Computed values

formula  space group  system  theory  remark  result
clean RuAl(110)  -  Co atom (in C10H8Co; bonded to 10 C, and to Ru of the surface) of reacted CoCp2 (split into C10H8Co (on Ru) and 2 × H (on Ru)), coverage 1.00 per nm²  RPBE ΔSCF on r2SCAN+rVV10 geometries  not checked against measurements; other products may be lower; less sure for a transition metal in a compound  core-level Co 2p3/2 binding-energy shift (relative to Co bonded to 7 C in gaseous CoCp(CO)2, after adding the adsorbate-free surface's work function) -2.46 eV
Ni substituting for Te in free-standing monolayer 2H-MoTe<sub>2</sub>  -  -  DFT-HSE06  the defect holds the carrier little better than the perfect sheet does; such values missed their lab check  (-/2-) charge transition level above the VBM 1.92 eV; (-/2-) charge transition level below the CBM -0.35 eV; vacuum-aligned ε(-1/-2) -3.30 eV
H_i near the o-Hf<sub>0.5</sub>Zr<sub>0.5</sub>O<sub>2</sub>(100)/a-SiO<sub>2</sub> interface  -  4.1 Å into the orthorhombic Hf0.5Zr0.5O2 from interface 2, bonded to 1 O at charge +1, bonded to 1 Hf + 2 Zr at charge -1, Fermi level at the VBM of orthorhombic Hf0.5Zr0.5O2, against H2 molecules  HISS  one site in one model; the H stays a proton, with its electrons on the stack's own atoms; not checked against measurements  ΔE<sub>f</sub>, charge state 0 2.73 eV
non-polar orthorhombic (Pbcn) HfO2 with Lu on 6.25% of the cation sites and Ta on 6.25% of the cation sites  -  stress-free, one quasi-random Hf28Lu2Ta2O64 cell  r2SCAN+rVV10  -  mean Bader charge on Lu atoms 2.23 e; mean Bader charge on Hf atoms 2.74 e; mean Bader charge on Ta atoms 3.05 e; mean Bader charge on O atoms -1.36 e
a-InGaZnO (In:Ga:Zn = 5:1:6)  -  O atom (bonded to 1 Ga and 2 Zn at 1.82 to 1.99 Å), defect-free, quenched sample 2  HSE06 on r2SCAN geometries  such values missed their lab check; a learned potential made the glass  ¹⁷O quadrupolar coupling constant C_Q -2.98 MHz
aqueous Ge-O scission with HF as the etching species (Ge(OH)<sub>3</sub>-OGe(OH)<sub>3</sub> cluster for GeO<sub>2</sub>)  -  3 further explicit waters, etchant at 1 mol/L, associative path  LC-ωPBE-D3(BJ)/SMD//B3LYP-D4  this method missed its lab check; in ωB97M-V/SMD it lies below a neighboring minimum, so is no barrier from that side  G(TS2) − G(separated reactants) for H transfer at 25 °C 16.9 kJ mol⁻¹
gas-phase reaction BF3 → BF2 + F  -  -  a collision-limit estimate on PBE0-D3(BJ)  not checked against measurements  common logarithm of an upper bound on the high-pressure-limit rate constant in s⁻¹ at 200 °C -58.4; common logarithm of an upper bound on the high-pressure-limit rate constant in s⁻¹ at 300 °C -45.1; common logarithm of an upper bound on the high-pressure-limit rate constant in s⁻¹ at 400 °C -35.7
WOBr<sub>3</sub> + Br channel of gas-phase WOBr<sub>4</sub> dissociation  -  -  B2GP-PLYP-D3(BJ)//ωB97X-D3(BJ)  not checked against measurements  bond dissociation energy (BDE) at 0 K 2.32 eV
NiSi(010) (clean surface, Pnma indexing, b = shortest axis)  -  N atom (bonded to N, and to Si and Ni of the surface) of intact adsorbed N2O, coverage 0.89 per nm²  RPBE ΔSCF on r2SCAN+rVV10 geometries  its lab check passed, but had no case like this; the thin slab distorts; the surface is metastable, as it has a lower form; at best metastable, as a reacted form is lower; a bond of the surface opens  binding energy of the N 1s photoemission line (zero at the Fermi level, calibrated using one measured line) 397.76 eV
BF<sub>3</sub>/anatase TiO<sub>2</sub>(101) adsorption system with a bare substrate  -  coverage 0.86 per nm², intact  r2SCAN+rVV10  not checked against measurements  E<sub>slab</sub>+ads − E<sub>slab</sub> − E<sub>ads</sub>,free -1.16 eV
pair of neutral Mn and Os atoms in vacuum  -  lowest electronic state found, relative to the separate atoms  scalar-relativistic PBE0  not checked against measurements  interatomic potential energy U(r) at r = 0.7 Å 697.6 eV; interatomic potential energy U(r) at r = 0.8 Å 389.6 eV; interatomic potential energy U(r) at r = 0.9 Å 224.0 eV
gaseous GeCl(OMe)  -  name: chloro(methoxo)germanium  ωB97X-D3(BJ)  -  zero-point energy correction 1.178 eV; lowest harmonic vibrational wavenumber 20 1/cm; largest harmonic wavenumber 3144 1/cm
BN  F-43m  Ni on B's site, neutral, 3 unpaired electrons  PBEsol (partly with r2SCAN force constants) + T-matrix  not checked against measurements; leaves out scattering by the defect's spin or reorientation; from a small supercell, whose images affect the defect strongly  phonon-scattering resonance frequency f<sub>res</sub> 7.0 THz
(0001) facet of LaF<sub>3</sub>  -  1.33 nm² cell  r2SCAN+rVV10  -  highest occupied energy level of the slab with respect to vacuum -8.97 eV; lowest unoccupied state of the slab, referenced to the vacuum level -2.04 eV
pair of neutral F and Sb atoms in vacuum  -  lowest electronic state found, relative to the separate atoms  scalar-relativistic ωB97M-V  not checked against measurements  interatomic potential energy U(r) at r = 0.5 Å 915.7 eV; interatomic potential energy U(r) at r = 0.6 Å 514.3 eV; interatomic potential energy U(r) at r = 0.7 Å 306.3 eV; interatomic potential energy U(r) at r = 0.8 Å 192.0 eV; interatomic potential energy U(r) at r = 0.9 Å 123.0 eV; interatomic potential energy U(r) at r = 1 Å 74.85 eV
a-InGaZnO (In:Ga:Zn = 3:1:2)  -  Ga atom (bonded to 4 O; 3.03 Å from the defect) at interstitial H (charge -1; as a hydroxyl; nearest metals Zn at 2.4 Å, Zn at 2.4 Å, In at 2.6 Å, In at 2.7 Å and In at 2.9 Å)  DFT-r2SCAN  not checked against measurements; a learned potential made the glass; the structure isn't a minimum in HSE06; it may ionize in a larger cell; metals trap two of the electrons, and in HSE06 such forms are almost never as stable as charge +1; includes a lasting rearrangement of the glass; without the cell's charged background, about 0.2 eV higher per unit of positive charge; with the core hole its sign may differ  Ga 1s binding energy shift without final-state effects, relative to the Ga average in the defect-free film -0.45 eV; change in the atom's initial-state Ga 1s binding energy on introducing the defect -0.53 eV
Si(100)-(2×1), with one Cl on each dimer atom, after replacing 5.1 Cl per nm² by F  -  1.18 nm² cell  HSE06//r2SCAN+rVV10  r2SCAN+rVV10 missed its lab check on level shifts  surface-modification-induced change in vacuum level relative to the electrostatic potential at the slab center 0.40 eV
a-InGaZnO<sub>4</sub>  -  Zn atom (bonded to 4 O; 3.53 Å from the defect) at an O vacancy holding two H (charge 0; as two H on metals; the missing O was bonded to 2 In and 1 Ga; nearest metals In at 2.0 Å, Ga at 2.0 Å, In at 2.9 Å, Ga at 3.6 Å and Ga at 3.9 Å)  DFT-r2SCAN  such values missed their lab check; a learned potential made the glass; includes a lasting rearrangement of the glass  ⁶⁷Zn quadrupolar coupling constant C_Q 20.8 MHz; electric-field-gradient (EFG) asymmetry η 0.15
rock salt Zn0.67Mg0.33O with uncompensated vacancies on 6.25% of the O sites  -  stress-free, one quasi-random Zn32Mg16O45 cell  HSE06 on r2SCAN+rVV10 geometries  this method missed its lab check  calculated E<sub>gap</sub> (counting any defect levels) 1.7 eV
cobalt  P6<sub>3</sub>/mmc  N atoms randomly occupying interstitial sites, 6.2 per 100 lattice sites, begun with parallel moments  DFT-PBEsol  -  r.m.s. atomic displacement √⟨u²⟩ relative to the lattice sites 0.07 Å; largest principal strain against the perfect crystal at equal volume (in any cell, uncertain by up to 2 points) 0.1 %; mean number of cobalt neighbours around an interstitial 6
tetragonal PbTiO<sub>3</sub>(001) film (space group P4mm) between two short-circuited SrO-terminated SrRuO<sub>3</sub>(001) electrodes  -  17 cation planes thick, ending in TiO2, cubic perovskite SrRuO3 strained to fit the film, abrupt single-domain model  r2SCAN+rVV10  not checked against measurements  out-of-plane strain at the film center relative to bulk with the same in-plane lattice parameters -4.0 %; bulk-averaged out-of-plane polar cation–anion offset Δz<sub>bulk</sub> 0.41 Å
A-type lanthana  -  Zn in an interstitial position (Zn<sub>i</sub>), in the lowest form on its migration path  DFT-r2SCAN  not checked against measurements  relaxation volume ΔV<sub>rel</sub> of the 0 charge state 12.3 Å3
amorphous SiO2 with 4.1 OH per nm²  -  tris(acetylacetonato)ruthenium adsorbed on a full inhibitor layer of (dimethylamino)trimethylsilane (bound by SiMe3(NMe2) + H* → SiC3H9* + C2H7N; 2.8 per nm²), less one molecule per cell,, 1.45 nm² cell  HSE06-D3(BJ)//r2SCAN+rVV10  not checked against measurements; crowded by its periodic images; one patch of a glass that a learned potential made; the slab has a lower form  adsorption energy for molecular (undissociated) adsorption, negative if favourable -0.95 eV
gaseous RhCp(SMe2)  -  name: (cyclopentadienyl)(dimethyl sulfide)rhodium  ωB97M-V//ωB97X-D3(BJ)  -  Rh 4d weight in the excess-electron MO of the relaxed anion 55 %; C 2p weight in the excess-electron MO of the relaxed anion 24 %; Rh 5s weight in the excess-electron MO of the relaxed anion 8 %; S 3p weight in the excess-electron MO of the relaxed anion 7 %; share of the attached electron's orbital in the relaxed anion not accounted for by the isolated atoms' occupied shells 4 %; √⟨r²⟩ of the excess-electron orbital at the anion's equilibrium structure 1.9 Å
LaMgAg  P-62m  r2SCAN structure  LAK + Boltzmann transport with a constant mean free path  the same calculation in r2SCAN missed its lab check  n<sub>H</sub>(295 K) from the magnitude of the mean Hall coefficient 3.39 ×10²² cm⁻³; Hall mobility per nm of mean free path at 295 K 1.11 cm2/V·s
aqueous cleavage of the Si-H bond of SiH(SiH3)2-H (a cluster model of silicon) by water (helped by ethylenediamine)  -  3 further explicit waters, etchant at 1 mol/L, associative path  r2SCAN-D4/SMD//B3LYP-D4  this method missed its lab check  Gibbs free energy barrier at 25 °C (largest rise from the reactants or any preceding minimum) 67.9 kJ mol⁻¹; log10 k (Eyring, per bond, k in s⁻¹, 25 °C, 1 M etchant) 0.9
pair of neutral V and As atoms in vacuum  -  lowest electronic state found, spin-unrestricted  scalar-relativistic r2SCAN  spin-contaminated, so the true ground state's may differ  net unpaired electron count at an internuclear distance of 2 Å 2
orthorhombic HfO2(100) on amorphous SiO2  -  O atom (bonded to 2 Si at 1.67 to 1.71 Å and 2 Hf at 2.47 to 2.52 Å; 0.3 Å into the amorphous SiO2 from the interface) in a stack  r2SCAN ΔSCF on HSE06 geometries  atoms' shifts narrowly missed their lab check; one small model of the interface; includes this model's interface dipole  O 1s CLS (ref. mean BE inside o-HfO<sub>2</sub>) 2.51 eV
adsorbed SiH on Si–Ti-terminated C54-TiSi<sub>2</sub>(131) (lattice constants ordered a < b < c)  -  -  rev-vdW-DF2  -  minimum Si(ads)-Si(surf) bond distance 2.41 Å; d(Si_ads–Ti_surf), shortest 2.75 Å; d(H_ads–Ti_surf), shortest 2.01 Å; Si-H bond length of the adsorbed species 1.63 Å
appearance of H⁺ from gaseous HO<sub>2</sub> under electron impact (co-products: O<sub>2</sub> + 2 e⁻)  -  parent molecule: hydroperoxyl radical  B2GP-PLYP-D3(BJ)//ωB97X-D3(BJ)  not checked against measurements  thermochemical threshold at 0 K 15.44 eV
Co-substituted Pbca Hf<sub>0.5</sub>Zr<sub>0.5</sub>O<sub>2</sub> (antipolar orthorhombic), Co/(all cations) = 3.12%, compensating O vacancy site fraction = 1.56%  -  stress-free, one quasi-random Zr16Hf15CoO63 cell  DFT-r2SCAN  not checked against measurements  energy difference from the polar Pca2_1 phase, E − E(Pca2_1) -10.1 meV per formula unit
clean NiAl(110)  -  F atom (bonded to Ti, and to Al of the surface; one of 3 alike) of intact adsorbed TiF4, coverage 1.08 per nm²  r2SCAN+rVV10  -  fluorine–titanium bond length 1.98 Å; length of the F-Al bond to the substrate 1.88 Å; height above the topmost non-hydrogen atom of the adsorbate-free surface 2.0 Å